## K3MnH5 in I4/mcm, neutral H-site vacancy (1-fold site), 36-atom supercell
PBEsol+DMFT results
remark: not the ground state
highest long-lived on-site d-electron moment in the paramagnetic (PM) phase: 4.738 μB
maximum instantaneous local moment of a d shell: 4.767 μB

## CoRuP2 in P21/m, (001)-oriented surface, 11.5 Å thin film
PBEsol+DMFT results
highest long-lived on-site d-electron moment in the paramagnetic (PM) phase: 0.122 μB
maximum instantaneous local moment of a d shell: 1.462 μB
quasiparticle mass enhancement: 1.181

## Nb4Pt4S15Br in P3m1
PBEsol+DMFT results
highest long-lived on-site d-electron moment in the paramagnetic (PM) phase: 0.311 μB
maximum instantaneous local moment of a d shell: 1.686 μB

## CaMnSb2 in P4/nmm
PBEsol+DMFT results
remark: not the ground state
highest long-lived on-site d-electron moment in the paramagnetic (PM) phase: 3.340 μB
maximum instantaneous local moment of a d shell: 3.514 μB

## CdRhF6 in R-3, neutral Rh-site vacancy, 32-atom supercell
PBEsol+DMFT results
highest long-lived on-site d-electron moment in the paramagnetic (PM) phase: 0.879 μB
maximum instantaneous local moment of a d shell: 1.410 μB

## Heusler MnFe2Al in Fm-3m, Mn-site Ni, substitution level 1/8
PBEsol+DMFT results
remark: not the ground state
highest long-lived on-site d-electron moment in the paramagnetic (PM) phase: 2.326 μB
maximum instantaneous local moment of a d shell: 2.793 μB

## Mg14MnBi in P-6m2, neutral Mg-site vacancy (next to 2 Bi and 10 Mg), 32-atom supercell
PBEsol+DMFT results
highest long-lived on-site d-electron moment in the paramagnetic (PM) phase: 3.413 μB
maximum instantaneous local moment of a d shell: 3.522 μB

## Ti4Rh5Cu in P4/mmm, Au substituting for Cu, 1 in 4
PBEsol+DMFT results
highest long-lived on-site d-electron moment in the paramagnetic (PM) phase: 0.170 μB
maximum instantaneous local moment of a d shell: 1.580 μB